{"compound": "tetragonal Li2B4O7", "space_group": "I4_1cd", "method": "HSE06", "theoretical min. direct gap [eV]": 7.83, "measured": "optical gap = 7.3 eV (absorption edge)"}
{"compound": "Dy3GaO6", "space_group": "Cmc21", "method": "HSE06", "remark": "4f levels left out", "theoretical min. direct gap [eV]": 5.47, "bandgap calculated with spin–orbit coupling (SOC) [eV]": 5.32}
{"compound": "triclinic WMoO4", "space_group": "P-1", "method": "HSE06", "theoretical min. direct gap [eV]": 1.24, "theoretical density [g/cm^3]": 8.51}
{"compound": "HfTiO4", "space_group": "P2/c", "method": "HSE06", "theoretical min. direct gap [eV]": 5.09, "bandgap calculated with spin–orbit coupling (SOC) [eV]": 4.81, "measured": "HfTiO4 (orthorhombic, Pbcn): optical gap = 3.42 eV (film, annealed, indirect allowed transition, XPS Hf:Ti 0.38:0.62, optical absorption)"}